Simulation summary

perovskite modification of SrSnO₃, Pnma (No. 62), unstressed, pseudo-cubic axes ordered a ≤ b ≤ c by DFT (PBEsol) (remark: the same calculation in PBEsol on the r2SCAN+rVV10 structure missed its lab check) → high-frequency dielectric constant along a 4.48, ε_∞ along b 4.51, high-frequency relative permittivity parallel to the c axis 4.51
Ca₄Ti₃O₁₀ in the Ruddlesden-Popper structure, P21/c space group, no applied stress, a ≤ b in the frame of the ideal RP cell by DFT-LDA (remark: the same calculation in PBEsol on the r2SCAN+rVV10 structure missed its lab check; the Ruddlesden-Popper cell can't hold tilts that may lower it) → high-frequency dielectric constant along a 5.72, ε_∞ along b 5.72, high-frequency relative permittivity parallel to the c axis 5.52
rutile-type TiO₂ with 2 substitutional Gd on the Ti sublattice and 1 vacancy on the O sublattice per 16-formula-unit cell, most stable of the configurations tested, unstressed P1 structure, axes as in ideal rutile with a ≤ b by PBEsol on r2SCAN+rVV10 geometries (remark: this method missed its lab check; the rutile cell is partly reconstructed; the rutile cell can't hold a distortion that may lower it) → high-frequency dielectric constant along a 6.26, ε_∞ along b 6.17, high-frequency relative permittivity parallel to the c axis 7.07
Be-doped rock-salt MgO (4 Be replacing Mg in 16 formula units), lowest arrangement found, stress-free, space group Pmn21, pseudocubic axes a ≤ b ≤ c by PBEsol on r2SCAN+rVV10 geometries (remark: this method missed its lab check) → high-frequency dielectric constant along a 3.12, ε_∞ along b 3.12, high-frequency relative permittivity parallel to the c axis 3.13
anatase TiO2, (001) film strained 50% of the way to the lattice of SrRuO3, space group I41/amd, the ideal anatase cell's axes a ≤ b by PBEsol on r2SCAN+rVV10 geometries (remark: this method missed its lab check) → high-frequency dielectric constant along a 6.90, ε_∞ along b 6.90, high-frequency relative permittivity parallel to the c axis 6.42
anatase cell of 8 TiO₂ units with 2 Sc and 1 W occupying Ti positions, stress-free Cm phase, most stable arrangement tested, ideal anatase frame with a ≤ b by r2SCAN+rVV10 (remark: not checked against measurements; from finite fields, so perhaps 2-3% low) → high-frequency dielectric constant along a 5.49, ε_∞ along b 5.35, high-frequency relative permittivity parallel to the c axis 5.09
TiO₂ (rutile), (100) film strained 50% of the way to the lattice of SnO2, space group Pnn2, the ideal rutile cell's axes by DFT (PBEsol) (remark: the same calculation in PBEsol on the r2SCAN+rVV10 structure missed its lab check) → high-frequency dielectric constant along a 6.94, ε_∞ along b 7.33, high-frequency relative permittivity parallel to the c axis 7.55
Zr-alloyed anatase TiO₂ with 1 Zr on the Ti sublattice per 8 formula units, 0% biaxially strained (001) film, P4̄2m structure, axes as in the parent anatase cell, taking a ≤ b by DFT-LDA (remark: the same calculation in PBEsol on the r2SCAN+rVV10 structure missed its lab check) → high-frequency dielectric constant along a 6.58, ε_∞ along b 6.58, high-frequency relative permittivity parallel to the c axis 5.95